Simulation summary

| Crystal | Space group | System | Method | Result |
|---|---|---|---|---|
| tetragonal Mo2B | I4/mcm | - | r2SCAN | magnetic moment 0.00 μB per atom |
| ZnCo7N2 | Fm-3m | - | r2SCAN | calculated band gap 0.00 eV |
| CoMnAs | Pnma | - | r2SCAN | largest atomic moment 3.69 μB; magnetisation 0.90 T; size of the spin polarisation at Fermi level 7 %; lead of parallel spins over the best other order 31 meV per magnetic atom |
| AlGaCl4 | P21/c | (101)-oriented surface | r2SCAN | surface energy 0.06 J/m² |